DFT results

- Ba2Au3CuAs4 (C222), Li at the Au position (Li_{Au}) (5-fold site), 1/9 substitution: r2SCAN+SOC (remark: doubtful: it includes the strain energy of another functional's geometry) ΔE_sub -0.55 eV